Calculated properties

- one silver atom on a free-standing, defect-free hexagonal BN monolayer: rev-vdW-DF2 on r2SCAN+rVV10 geometries (remark: the same calculation in r2SCAN+rVV10 missed its lab check) binding energy (at its deepest site, against the free atom, positive if bound) 0.18 eV, energy relative to the free atom (at the transition state for passing through) 8.38 eV
- monoclinic hafnium oxide, complex of N in an interstitial position and Si replacing Hf, charge +1, atom: O with 1 N at 1.42 Å and 2 Hf at 2.11 to 2.26 Å, 1.4 Å from the defect: HSE06 ΔSCF on r2SCAN geometries (remark: such values missed their lab check) core-level O 1s binding-energy shift (relative to the same site in the perfect crystal) 2.12 eV, core-level O 1s binding-energy shift (relative to the mean over O's sites in the perfect crystal) 1.86 eV